Na2CoPt2O6 [C2/m]; r²SCAN+U; 3d-projected electron count per Co site in the occupied bands 7.2; DOS-weighted average of E − E_VBM over occupied Co 3d states -2.47 eV; 5d-projected electron count per Pt site in the occupied bands 7.7; DOS-weighted average of E − E_VBM over occupied Pt 5d states -3.68 eV; 2p-projected electron count per O site in the occupied bands 5.0; DOS-weighted average of E − E_VBM over occupied O 2p states -3.70 eV
CsLi2I3 [P-4m2]; r²SCAN+rVV10; VB1–VB2 splitting 0.00 eV
orthorhombic Sc6NiRh5 [#71]; r²SCAN; elastic stiffness C11 215 GPa; elastic stiffness C12 113 GPa; elastic stiffness C13 102 GPa; elastic stiffness C22 210 GPa; elastic stiffness C23 113 GPa; elastic stiffness C33 214 GPa
rhombohedral Cu18Ga [#148]; r²SCAN; unscreened Drude plasma energy 7.64 eV; minimum unscreened plasma energy over polarizations 7.36 eV; lowest-energy plasmon 10.49 eV; −ε_1/ε_2 at 633 nm 1.5; solar absorptivity of the opaque material 19 %; visible light transmittance of a 10 nm film 41 %
Ca2Fe2Co3C4 [Fmmm]; r²SCAN; elastic stiffness C11 421 GPa; elastic stiffness C12 104 GPa; elastic stiffness C13 94.4 GPa; elastic stiffness C22 281 GPa; elastic stiffness C23 132 GPa; elastic stiffness C33 442 GPa
orthorhombic Nb11Ru [#71]; r²SCAN; modulus of rigidity (G) 36.5 GPa; modulus of elasticity in tension 103 GPa; negative ratio of transverse to axial strain 0.41; density 8.86 g/cm3; hydrostatic bulk modulus 186 GPa; universal anisotropy index (5G_V/G_R + K_V/K_R − 6) 1.7
Ca5Si2As2 [Cmce]; r²SCAN+rVV10; nearest-neighbour spacing d(Si–Si) 2.30 Å; shortest Ca–As bond length 2.95 Å
monoclinic SrSbO2F [#11]; r²SCAN shifted to the HSE06 gap; index of refraction at 589 nm along a principal axis tilted 40° from a 1.76; refractive index at 19° from [001] at a wavelength of 589 nm 1.87; index of refraction along b at a wavelength of 589 nm 1.89
orthorhombic MgNi6Ga6 [#71]; r²SCAN; average QTAIM charge of Mg 1.64 e; average QTAIM charge of Ni -0.39 e; average QTAIM charge of Ga 0.12 e
monoclinic Cs3RbMg2Pb2 [#6]; HSE; calculated minimum direct band gap 0.37 eV; calculated E_g^SOC 0.18 eV; calculated direct gap E_g,dir with spin-orbit coupling included 0.47 eV
C16H10Cl4O6Zn [P-1]; r²SCAN+rVV10; DOS effective mass m_d* of the conduction band 4.6 m_e; CB effective density of states at 300 K 2.5e+20 cm^-3; energy difference between the first and second conduction bands 0.06 eV; hole effective mass 12 m_e; density-of-states mass m_d* for holes 6.9 m_e; valence band effective density of states N_v at 300 K 4.5e+20 cm^-3
ZrCu6Ga6 [Immm]; r²SCAN; density of states at the Fermi energy 0.22 per eV per atom
triclinic C14H18Cl2CrN2 [#2]; r²SCAN+rVV10; principal EFG component V_zz at the N site -5.84 ×10²¹ V/m²; electric field gradient asymmetry η at the nitrogen nucleus 0.12; N quadrupolar coupling magnitude 2.89 MHz; highest nuclear quadrupole resonance frequency of nitrogen 2.25 MHz; principal EFG component V_zz at the Cr site 5.45 ×10²¹ V/m²; electric field gradient asymmetry η at the chromium nucleus 0.39
tetragonal La2Ir4InGe3 [#115]; r²SCAN; average QTAIM charge of La 1.65 e; average QTAIM charge of Ir -1.12 e; average QTAIM charge of In 0.56 e; average QTAIM charge of Ge 0.21 e
Hf5Ru6Ga [Immm]; r²SCAN; average QTAIM charge of Hf 1.59 e; average QTAIM charge of Ru -1.36 e; average QTAIM charge of Ga 0.23 e
monoclinic C10H8O8Zn [#15]; r²SCAN+rVV10; electron mass parallel to the b-axis 1.4 m_e; conduction-band effective mass 3° off the bc-plane normal 36 m_e
Sc6Zn2ON [Fm-3m]; r²SCAN; plasma energy 2.26 eV; √⟨v_F²⟩ 2.87 ×10⁵ m/s; resistivity–mean free path product (ρλ) 27.7 ×10⁻¹⁶ Ω m²
orthorhombic Mg2ZrZn [#47]; r²SCAN; principal EFG component V_zz at the Zr site -5.27 ×10²¹ V/m²; electric field gradient asymmetry η at the zirconium nucleus 0.93; Zr quadrupolar coupling magnitude 22.4 MHz; highest nuclear quadrupole resonance frequency of zirconium 6.00 MHz; principal EFG component V_zz at the Zn site -4.17 ×10²¹ V/m²; electric field gradient asymmetry η at the zinc nucleus 0.90
monoclinic Sr2Mg2Ga [#15]; r²SCAN; C_abs/V of a small sphere in water (400–700 nm) 25 μm²/μm³; C_abs/V of a small sphere in water (700–1350 nm) 4.8 μm²/μm³
monoclinic Y5Os2O12 [#12]; r²SCAN; ΔE to next VB (same spin) 0.00 eV
trigonal LiInPaBr6 [#163]; HSE; calculated electronic band gap 3.07 eV
hexagonal NiIr [#187]; r²SCAN; magnetic polarization J 0.73 T; spin polarisation at the Fermi level -59 %
rhombohedral LiErSeS [#160]; r²SCAN; electron effective mass 0.46 m_e
monoclinic Zn2CoAsO6 [#15]; r²SCAN+U; principal EFG component V_zz at the Zn site -2.80 ×10²¹ V/m²; electric field gradient asymmetry η at the zinc nucleus 0.23; Zn quadrupolar coupling magnitude 8.27 MHz; highest nuclear quadrupole resonance frequency of zinc 2.45 MHz; principal EFG component V_zz at the Co site 3.50 ×10²¹ V/m²; electric field gradient asymmetry η at the cobalt nucleus 0.31